ordered In₀.₂Ga₀.₈P in R3m, No. 160, (112̄0) face, 5.9-Å-thick slab / r2SCAN meta-GGA / calculated direct band gap: 0.910 eV